Crystal, Symmetry, Case, Theory, Remark, Result
ordered PbZr0.5Ti0.5O3, #160, F in an interstitial position (F_i), HSE, -, "r_min(F–Ti), charge state q = -1 2.17 Å"
otherwise H-covered Si(001)-2×1 with unrebonded SB steps, -, "reaction SiH2(g) → SiH2* (addition to dangling bonds; the Si atom bridges the two sites) at two neighbouring atoms of a step's edge (bare Si and bare Si), 4.73 nm² cell", RPBE//r²SCAN+rVV10, not checked against measurements; a structure isn't fully relaxed, ΔE_rxn from the separated reactants to the product -3.29 eV
amorphous In-Ga-Zn oxide (In:Ga:Zn = 2:1:2), -, "Zn atom (bonded to 5 O; 3.84 Å from the defect) at an O vacancy holding one H (charge +1; as H on metal; the missing O was bonded to 1 In, 1 Ga and 1 Zn; nearest metals Ga at 1.8 Å, Zn at 1.9 Å, In at 2.2 Å, In at 3.5 Å and Ga at 3.5 Å)", LAK on r²SCAN geometries, such values missed their lab check; a learned potential made the glass, zinc-67 quadrupolar coupling C_Q 6.5 MHz
2H-WSe2, P63/mmc, Er on W's site, r²SCAN+rVV10 with HSE06 band edges, the carriers may be the host's own; such peaks were too low in GaN; this method missed its lab check on levels, luminescence peak if a centre of charge 0 captures an electron radiatively 1.03 eV
bare Pt(111), -, "one impact of a neutral 6.8 eV Xe atom, incident at 30° from the normal, on a line that passes 0.68 Å from Pt at the top and 1.95 Å from Pt at the top, slab at 0 K, depths below the host's highest atom, negative above it", r²SCAN molecular dynamics, "one trajectory, not a mean", PE gain (t = 132.2 fs) 2.52 eV; PE gain (t = 168.2 fs) 2.24 eV; PE gain (t = 204.2 fs) 2.80 eV; PE gain (t = 240.2 fs) 2.80 eV; PE gain (t = 276.2 fs) 2.41 eV; PE gain (t = 312.2 fs) 1.87 eV
antipolar o-ZrO2 (Pbca) with 18.8% Gd cation substitution compensated by 4.69% vacancies on the O sublattice, -, "0 GPa, Zr26Gd6O61 quasirandom supercell, single configuration", HSE06 on r²SCAN+rVV10 geometries, not checked against measurements; the polar phase is strongly distorted; a more distorted form of the stress-free polar phase is lower; the antipolar phase is strongly distorted; a more distorted form of the stress-free antipolar phase is lower; 4f levels left out, "E_HOMO − E_HOMO(polar Pca2_1 phase), anion-aligned -0.01 eV; conduction-band-minimum shift from the polar Pca21 phase's value, anion-aligned -0.08 eV"
the aqueous cleavage of the Si-O bond of Si(OH)3-OSiF3 (a cluster model of SiO2) by F⁻, -, "3 further explicit waters, etchant at 1 mol/L, associative path", PBE0-D3(BJ)/SMD//B3LYP-D4, this method missed its lab check, "ΔGRC relative to isolated reactants (T = 25 °C) 0.2 kJ mol⁻¹; ΔG‡(TS1) vs. separated reactants (Si–F formation, 25 °C) 29.8 kJ mol⁻¹; relative Gibbs energy of the intermediate adduct (25 °C, separated reactants taken as zero) 5.1 kJ mol⁻¹; Gibbs energy of the Si–O cleavage transition state (TS2) at 25 °C measured from the reactants at infinite separation 28.0 kJ mol⁻¹; relative free energy of the product complex (PC) at 25 °C, with the sum of the isolated reactants set to zero -15.8 kJ mol⁻¹"
4H-silicon carbide, #186, "Er replacing Si (ErSi), polytype 4H, cubic (k) Si site, charge state -1, N_def = 1E20 cm^-3, carrier scattering of phonons omitted", HSE06 (partly with r²SCAN force constants) + T-matrix and Boltzmann transport, "the same calculation in r2SCAN missed its lab check on dopants that give free carriers; from a small supercell, whose images affect the defect strongly", average defect scattering rate of 2 THz phonons from mass contrast alone 2.6 ns⁻¹; average defect scattering rate of 3 THz phonons from mass contrast alone 27 ns⁻¹; average defect scattering rate of 4 THz phonons from mass contrast alone 360 ns⁻¹; average defect scattering rate of 6 THz phonons from mass contrast alone 160 ns⁻¹; average defect scattering rate of 8 THz phonons from mass contrast alone 64 ns⁻¹; average defect scattering rate of 12 THz phonons from mass contrast alone 67 ns⁻¹
AlMe2Cl adsorbed on bare β-Si3N4(10-10), -, "coverage 0.76 per nm², reacted: split into AlCH3 (on N), CH3 (on Si) and Cl (on Si), 1 Al-C and 1 Al-Cl bonds opened", r²SCAN+rVV10, -, change in nonlocal dispersion energy on adsorption -0.33 eV
wurtzite-structure GaN containing 16.7 at.% calcium and 8.33 at.% niobium relative to total cations, -, "zero stress, single Ga36Ca8Nb4N48 SQS, monodomain state", r²SCAN+rVV10, not checked against measurements, piezoelectric coefficient e33 1.08 C/m²; piezoelectric coefficient e31 -0.43 C/m²; piezoelectric coefficient e15 -0.32 C/m²; effective e31 of a clamped film -0.89 C/m²
bare NiAl(110) surface, -, "surface Al atom (bonded to 6 Ni and 2 Al, and to O of the adsorbate; 0.2 Å above the adsorbate-free surface's top heavy atom) beside intact adsorbed acetic acid, adsorbate coverage of 1.08 per nm²", PBEsol ΔSCF on r²SCAN+rVV10 geometries, "its lab check passed, but had no case like this; at best metastable, as a reacted form is lower", binding energy offset of the aluminum 2p3/2 photoemission peak from the substrate's own peak 0.49 eV
otherwise hydrogen-terminated GaN(0001) surface with one substitutional magnesium atom on the nearest same-sublattice top-layer site not bonded to the reaction site, -, "reaction NH2* + H* → NH3(g) (recombinative desorption) at two neighbouring top atoms (Ga-NH2 and Ga-H), θ_H = 0.75 ML, cell area 1.05 nm²", transition-state theory on rev-vdW-DF2//r²SCAN+rVV10, r2SCAN+rVV10 missed its lab check on barriers; the products lie above the transition state; the surface rearranged as it relaxed, log10(k/s⁻¹) at 700 °C 11.7; log10(k/s⁻¹) at 900 °C 12.1; log10(k/s⁻¹) at 1100 °C 12.3